Computed values

formula	case	method	remark	result
α-cristobalite SiO2(101) with 4.9 single silanols per nm²	band of the O-H stretch of weakly hydrogen-bonded OH bonded to Si (the lower in wavenumber of 2 such; 2 modes per cell) at the reacting site before the step O-H* + HfCp2Me2 → O-Hf(C5H5)2Me* + CH4, 1.6 nm² cell	GGA-PBEsol	not checked against measurements; rough, from few k-points	total in-plane IR intensity per cell (both components added) 1100 km/mol
hydroxylated monoclinic HfO2(-111), with 2.3 terminal OH and 2.3 bridging OH per nm²	band of the bend of CH bonded to two C and Ru (the 2nd highest in wavenumber of 6 such; one mode per cell) at the reacting site after the step O-H* + RuCp2 → O-Ru(C5H5)* + CpH, 1.3 nm² cell	r2SCAN+rVV10	not checked against measurements; the product may have lower forms	infrared band strength per cell for out-of-plane polarisation 0.0 km/mol
amorphous InGaZnO4 surface carrying 6.9 × 10¹⁴ OH/cm²	band of the antisymmetric C-H stretch of CH3 bonded to Sn (4 modes per cell) at the reacting site after the step O-SnMe3* + H2O → O-SnMe2(OH)* + CH4 (earlier: SnMe4 binds at O-H and loses Me as CH4), simulation cell of 1.2 nm²	GGA-PBEsol	not checked against measurements; one small patch, and a learned potential made the glass; another conformer than in r2SCAN+rVV10; the product may have lower forms; rough, from few k-points	total in-plane IR intensity per cell (both components added) 120 km/mol
silicon (001) (clean, 2x1 reconstruction)	band of the antisymmetric Si-C stretch of C bonded to four Si (mixed with the rock of SiH3 bonded to C; one mode per cell) at the reacting site after the step SiH4(g) → SiH3* + H* (at the two atoms of one dimer (bare Si and bare C)), simulation cell of 2.4 nm²	GGA-PBEsol	not checked against measurements; another conformer than in r2SCAN+rVV10; the product may have lower forms	infrared band strength per cell for out-of-plane polarisation 0.0 km/mol
clean Ru(0001)	band of the skeletal bend at N bonded to two C and two Ru (mixed with the rock of CH3 bonded to N; the higher in wavenumber of 2 such; one mode per cell) at the reacting site before the step SiMe3* → SiMe2* + Me* (earlier: SiMe3(NMe2) dissociates at its bond to NMe2), simulation cell of 1.0 nm²	GGA-PBEsol	not checked against measurements	infrared band strength per cell for out-of-plane polarisation 0.1 km/mol
clean Mo(110)	band of the rock of NH2 bonded to two Mo (one mode per cell) at the reacting site before the step NH2* → NH* + H* (earlier: NH2 is adsorbed alone), simulation cell of 1.1 nm²	r2SCAN+rVV10	not checked against measurements	infrared band strength per cell for out-of-plane polarisation 0.0 km/mol
β-Si3N4(0001) with NH2 and NH coverages of 6.0 and 6.0 nm⁻²	band of the N-H stretch of hydrogen-bonded NH2 bonded to Hf and Si (one mode per cell) at the reacting site before the step N-HfCl(NH2)2* + NH3 → N-Hf(NH2)3* + HCl (earlier: HfCl4 binds at N-H and loses Cl as HCl, then NH3 replaces the grafted group's Cl with NH2, releasing HCl (twice)), simulation cell of 1.5 nm²	GGA-PBEsol	not checked against measurements	infrared band strength per cell for out-of-plane polarisation 17 km/mol
hydroxylated hexagonal La2O3(0001), with 10.0 OH per nm²	band of the bend of OH bonded to three La (mixed with the bend of OH bonded to two La; the 2nd highest in wavenumber of 3 such; 2 modes per cell) at the reacting site before the step O-H* + MoO2Cl2 → O-MoO2Cl* + HCl, 1.2 nm² cell	rev-vdW-DF2	not checked against measurements; one of several forms of this termination	infrared band strength per cell for out-of-plane polarisation 33 km/mol
(110)-oriented germanium with hydrogen surface termination outside the reaction site	band of the bend of GeH bonded to three Ge (the lower in wavenumber of 2 such; one mode per cell) at the reacting site after the step GeH3* → GeH* + H2(g) (at two bonded surface atoms (Ge-GeH3 and Ge-H)), simulation cell of 1.4 nm²	r2SCAN+rVV10	not checked against measurements; the product may have lower forms	infrared band strength per cell for out-of-plane polarisation 2.0 km/mol
bare anatase TiO2(101)	band of the Mo-O stretch of O bonded to Mo and two Ti (one mode per cell) at the reacting site after the step MoO2Cl2 → MoO2Cl* + Cl*, simulation cell of 1.2 nm²	r2SCAN+rVV10	not checked against measurements; the product may have lower forms	infrared band strength per cell for out-of-plane polarisation 62 km/mol
otherwise clean Si0.25Ge0.75(001)-2×1	band of the Si-H stretch of SiH bonded to three Ge (one mode per cell) at the reacting site before the step H* + H* → H2(g) (at neighbouring atoms of two dimers in one row (Si-H and Si-H)), simulation cell of 2.5 nm²	rev-vdW-DF2	not checked against measurements	infrared band strength per cell for out-of-plane polarisation 17 km/mol